Simulation summary

CuCo2O4 (Imma); r2SCAN+U; mean atomic volume 9.7 Å³ per atom